According to DFT-PBEsol, a step-edge kink (close-packed B step with triangular microfacets) on the (111) facet of Ni (Fm-3m) (non-reconstructed (9 11 5) vicinal model, 6.1 Å between kinks, 7.1 Å terraces) (remark: the same calculation in r2SCAN+rVV10 missed its lab check) has a formation energy per kink of 228 meV, a mean thermal kink spacing x0 (independent-kink estimate, 25 °C) of 880 nm, a mean thermal kink spacing x0 (independent-kink estimate, 200 °C) of 33 nm and a mean thermal kink spacing x0 (independent-kink estimate, 400 °C) of 6.5 nm.
According to DFT-PBEsol, an A-step kink (close-packed edge, square microfacet) on (111) terraces of Co (Fm-3m) (non-reconstructed (9 7 13) vicinal model, 6.1 Å between kinks, 8.2 Å terraces) (remark: the same calculation in r2SCAN+rVV10 missed its lab check) has a formation energy per kink of 182 meV, a mean thermal kink spacing x0 (independent-kink estimate, 25 °C) of 150 nm, a mean thermal kink spacing x0 (independent-kink estimate, 200 °C) of 11 nm and a mean thermal kink spacing x0 (independent-kink estimate, 400 °C) of 3.1 nm.
At the DFT-PBEsol level, a kink in the [1-11]-directed step bounding the (110) terrace of RuAl (Pm-3m) (unreconstructed stepped (10 7 -2) surface, kink–kink distance 12.0 Å, terrace width 8.9 Å, kink enriched in aluminum by 0.5 atoms with respect to bulk and terrace stoichiometry) (remark: not checked against measurements; not converged with the slab's thickness or the k-mesh; negative in at least one functional, perhaps from numerical error or the kinks' interaction; may include a rearrangement that the flat terrace's cell can't make; depends on the convention for the step's length, here its perpendicular projection) shows a kink energy, chemical potentials midway between the pure-element limits of -454 meV.